DFT results

formula	system	theory	remark	result
O3 on fluorinated anatase TiO2(001) (4.7 terminal F/nm²)	adsorbed as the whole molecule, 0.78 per square nanometre	HSE06-D3//r²SCAN+rVV10	not checked against measurements; the real surface's reconstruction is left out	adsorption energy (negative if bound) -0.28 eV
Co(CO)4 adsorbed on the H-precovered (4.4 nm⁻²), Al/Co-terminated CoAl(110) surface	A = 0.91 nm²	optB88-vdW//rev-vdW-DF2	the same calculation in rev-vdW-DF2 missed its lab check on clean surfaces; it may split as it lands	adsorption energy (negative if bound) -3.68 eV
Ir(EtCp)(chd) adsorbed on Ir(211) precovered with 1.6 (EtCp) per nm²	1.82 nm² cell, chd: 1,3-cyclohexadiene	RPBE//rev-vdW-DF2	the same calculation in rev-vdW-DF2 missed its lab check on clean surfaces; an adsorbate's ring lies on the surface, and has nearly left its metal	adsorption energy (negative if bound) 1.31 eV
Ni(iPr-amd)2 adsorbed on Al/Ni-terminated NiAl(110) precovered with 8.5 H per nm²	1.64 nm² cell, iPr-amd: N,N'-diisopropylacetamidinate	RPBE//rev-vdW-DF2	the same calculation in rev-vdW-DF2 missed its lab check on clean surfaces	adsorption energy (negative if bound) 1.74 eV; change in adsorption energy from the clean surface (positive if weaker) 0.75 eV
MoI4 adsorbed on the Mo(110) surface precovered with 14.3 × 10^14 Al atoms/cm²	A = 1.12 nm²	r²SCAN+rVV10//rev-vdW-DF2	the same calculation in rev-vdW-DF2 missed its lab check on clean surfaces	adsorption energy (negative if bound) -4.57 eV
CF2 adsorbed on the clean adatom–rest-atom reconstructed Ge(111)-(2×2) surface	adsorbed as the whole molecule, 0.60 per square nanometre	ωB97M-V//r²SCAN+rVV10	the same calculation in r2SCAN+rVV10 missed its lab check; at best metastable, as a reacted form is lower in r2SCAN+rVV10; a bond of the surface opens	adsorption energy (negative if bound) -1.86 eV
Ta(NtBu)(NEt2)3 adsorbed on fluorinated bixbyite In2O3(111), with 3.4 bridging F per nm²	coverage 0.56 per nm², intact	RPBE-D3//r²SCAN+rVV10	not checked against measurements; a bond of the surface opens	adsorption energy (negative if bound) -0.96 eV
Mo(CO)6 adsorbed at 3.6 N(CH3)2 nm⁻² precoverage on the Si-terminated tetragonal MoSi2(112) surface	A = 1.65 nm²	RPBE//rev-vdW-DF2	the same calculation in rev-vdW-DF2 missed its lab check on clean surfaces	adsorption energy (negative if bound) 0.29 eV
Ru(dmbd)(CO)3 adsorbed on Ru(10-15) precovered with 1.2 dmbd per nm²	1.69 nm² cell, dmbd: 2,3-dimethylbutadiene	r²SCAN+rVV10//rev-vdW-DF2	the same calculation in rev-vdW-DF2 missed its lab check on clean surfaces; an adsorbed state may be short-lived	adsorption energy (negative if bound) -4.76 eV
dicobalt hexacarbonyl tert-butylacetylene adsorbed on GaN(0001), with NH2 on three in four of the top Ga atoms and NH3 on the rest	adsorbed as the whole molecule, 0.95 per square nanometre	r²SCAN+rVV10	not checked against measurements; the slab has an unscreened polarization field	adsorption energy (negative if bound) -0.91 eV
SiCl3I on (010)-oriented NiSi with a mixed Ni/Si terminating layer (crystal axes chosen so that b < a < c)	-	rev-vdW-DF2	this method missed its lab check	adsorption energy (negative if bound) -0.62 eV; formation energy (against HCl(g), SiH4(g), HI(g) and H2(g)) -3.62 eV
MoO2Br/Si-terminated Mo3Si(110) with an O precoverage of 11.8 nm⁻²	A = 1.35 nm²	RPBE//rev-vdW-DF2	the same calculation in rev-vdW-DF2 missed its lab check on clean surfaces; the surface itself rearranges; the layer rearranges into a higher form than its reference, and a lower one may exist; the layer has a lower arrangement that the search missed	adsorption energy (negative if bound) -1.95 eV
Hf(NMe2)4 adsorbed on fluorinated monoclinic ZrO2(001), with 7.5 bridging F per nm²	adsorbed as the whole molecule, 0.93 per square nanometre	r²SCAN+rVV10	not checked against measurements	adsorption energy (negative if bound) -3.32 eV
Ru(dmbd)(CO)3 adsorbed on Al-terminated RuAl(100) precovered with 1.9 CH3CH(CH2)CH3 per nm²	1.61 nm² cell, dmbd: 2,3-dimethylbutadiene	optB88-vdW//rev-vdW-DF2	the same calculation in rev-vdW-DF2 missed its lab check on clean surfaces	adsorption energy (negative if bound) -1.73 eV; change in adsorption energy from the clean surface (positive if weaker) -0.29 eV
CHF3 adsorbed on bare wurtzite ZnO(10-10)	coverage 0.75 per nm², intact	rev-vdW-DF2//r²SCAN+rVV10	not checked against measurements	adsorption energy (negative if bound) -0.42 eV
Ru(EtCp)2 adsorbed on hydroxylated β-Ga2O3(010), with 5.8 terminal OH and 5.8 bridging OH per nm²	coverage 0.73 per nm², intact	r²SCAN+rVV10	not checked against measurements	adsorption energy (negative if bound) -1.08 eV
Rh(acac)(CO)2 adsorbed on B-precovered Rh(211) (11.2 B/nm²)	1.78 nm² cell, acac: acetylacetonate	r²SCAN+rVV10//rev-vdW-DF2	the same calculation in rev-vdW-DF2 missed its lab check on clean surfaces; the surface itself rearranges; the slab's lower magnetic state isn't used	adsorption energy (negative if bound) -3.86 eV
clean beta-phase Si3N4(0001) substrate after B2H6 adsorption	adsorbed as the whole molecule, 0.67 per square nanometre	ωB97M-V//r²SCAN+rVV10	not checked against measurements; the surface is metastable, as it has a lower form; at best metastable, as a reacted form is lower in r2SCAN+rVV10	adsorption energy (negative if bound) -0.79 eV
Zr(NMe2)4 adsorbed on bare In0.5Ga0.5As(110)	coverage 0.51 per nm², intact	ωB97M-V//r²SCAN+rVV10	the same calculation in r2SCAN+rVV10 missed its lab check; the alloy is an ordered stand-in	adsorption energy (negative if bound) -2.33 eV
Si3H8 adsorbed on Co/Si-terminated CoSi(100) precovered with 0.6 iPr-dad per nm²	1.56 nm² cell, iPr-dad: 1,4-diisopropyl-1,4-diazabutadiene	r²SCAN+rVV10//rev-vdW-DF2	the same calculation in rev-vdW-DF2 missed its lab check on clean surfaces; an adsorbate has partly split; an adsorbed state may be short-lived; it may split as it lands; the slab's lower magnetic state isn't used	adsorption energy (negative if bound) -4.05 eV
N2O adsorbed on low-cristobalite SiO2(101) with a surface F density of 4.9 nm⁻²	adsorbed as the whole molecule, 0.61 per square nanometre	HSE06-D3//r²SCAN+rVV10	not checked against measurements	adsorption energy (negative if bound) -0.20 eV
H2 on δ-Ni2Si(100) in the b < a < c setting, Ni-terminated, precovered with PF3 (2.9 nm⁻²)	A = 1.05 nm²	rev-vdW-DF2	this method missed its lab check on clean surfaces	adsorption energy (negative if bound) -0.61 eV; change in adsorption energy from the clean surface (positive if weaker) -0.03 eV
ZrCl4 adsorbed at the bare (110) facet of GaSb	adsorbed as the whole molecule, 0.63 per square nanometre	RPBE-D3//r²SCAN+rVV10	the same calculation in r2SCAN+rVV10 missed its lab check	adsorption energy (negative if bound) -0.89 eV
ScI3 on Al/Sc-terminated Al3Sc(111) with 8.6 preadsorbed CH3 per nm²	A = 1.16 nm²	rev-vdW-DF2	this method missed its lab check on clean surfaces	adsorption energy (negative if bound) -1.50 eV
TaCl5 on chlorinated monoclinic HfO2(-111) with 2.3 terminal and 6.9 bridging Cl per nm²	adsorbed as the whole molecule, 0.76 per square nanometre	HSE06-D3//r²SCAN+rVV10	not checked against measurements	adsorption energy (negative if bound) -0.94 eV
hexafluorobutadiene adsorbed on bare GaAs(110)	coverage 0.74 per nm², intact	RPBE-D3//r²SCAN+rVV10	the same calculation in r2SCAN+rVV10 missed its lab check	adsorption energy (negative if bound) -0.65 eV
adsorbed CO2 on the mixed Ru/Si-terminated (110) surface of CsCl-type RuSi with a precoverage of 12.3 O atoms per nm²	A = 0.97 nm²	rev-vdW-DF2	this method missed its lab check on clean surfaces; the surface itself rearranges; the layer has a lower arrangement that the search missed; the search may have missed a lower arrangement of the layer; may include a further rebuilding of the surface	adsorption energy (negative if bound) -0.24 eV; change in adsorption energy from the clean surface (positive if weaker) -0.08 eV
BF3 adsorbed on bare Al(111)	coverage 0.91 per nm², intact	r²SCAN+rVV10	this method missed its lab check	adsorption energy (negative if bound) -0.21 eV
EtOH adsorbed on bare tetragonal SrTiO3(001), TiO2-ended	adsorbed as the whole molecule, 0.83 per square nanometre	HSE06-D3//r²SCAN+rVV10	the real surface's reconstruction is left out	adsorption energy (negative if bound) -1.27 eV
NF3 adsorbed on single-layer WSe2 without a substrate	adsorbed as the whole molecule, 0.66 per square nanometre	HSE06-D3//r²SCAN+rVV10	not checked against measurements	adsorption energy (negative if bound) -0.17 eV
Ti(CH3)2Cp2 adsorbed on Si-terminated C54-TiSi2(111) precovered with 13.2 H per nm²	1.82 nm² cell	optB88-vdW//rev-vdW-DF2	the same calculation in rev-vdW-DF2 missed its lab check on clean surfaces; the surface itself rearranges; the layer rearranges into a lower form than its reference; the layer has a lower arrangement that the search missed; the search may have missed a lower arrangement of the layer; may include a further rebuilding of the surface	adsorption energy (negative if bound) -0.83 eV; change in adsorption energy from the clean surface (positive if weaker) -0.02 eV
MoO2Cl2 on the clean zb-ZnS(110) surface	adsorbed as the whole molecule, 0.82 per square nanometre	rev-vdW-DF2//r²SCAN+rVV10	the same calculation in r2SCAN+rVV10 missed its lab check	adsorption energy (negative if bound) -0.98 eV